## C1 Si1 in F-43m, [110] compression with full transverse and shear relaxation
PBEsol results
remark: past the first instability in r2SCAN
true compressive stress (at 14% compressive strain): 89.3 GPa
true compressive stress (at 16% compressive strain): 104.0 GPa
true compressive stress (at 18% compressive strain): 115.2 GPa
true compressive stress (at 20% compressive strain): 118.7 GPa
true compressive stress (at 22% compressive strain): 115.1 GPa

## As1 B1 in F-43m, [100] compression with full transverse and shear relaxation
RPBE results
true compressive stress (at 24% compressive strain): 30.1 GPa
true compressive stress (at 26% compressive strain): 29.7 GPa
true compressive stress (at 28% compressive strain): 29.4 GPa